Computed values

When Mn substituting for Al at the coincidence interface of Al-terminated θ-CuAl2(001) with TiN(001) (one solute atom per 0.72 nm², matched at 1:4 surface cells, rotated by 0°, TiN strained by 0.3% and 0.3%) is calculated with r2SCAN meta-GGA (remark: not checked against measurements; an idealized interface, with no sites tried inside the TiN), the ΔE$_{seg}$ (substitutional site in bulk CuAl$_2$ → TiN fracture surface, < 0 if bound) is 2.57 eV. We ran r2SCAN meta-GGA on substitutional W at an Al site of the coincidence interface joining Al-terminated θ-phase CuAl$_2$(001) to Ta-terminated WC-structured TaN(0001) (one solute per 1.08 nm² of interface, lattice-matched at 3:15 surface cells with a 15° twist, mismatch strain of 0.1% and -3.7% taken up by TaN) (remark: not checked against measurements; an idealized interface, with no sites tried inside the TaN; a lower, rearranged form isn't counted; the host has moments that may be an artifact; the conductor would break within itself first; the fracture surfaces are metastable) and found that its ΔE$_{seg}$ (substitutional site in bulk CuAl$_2$ → TaN fracture surface, < 0 if bound) is 0.78 eV.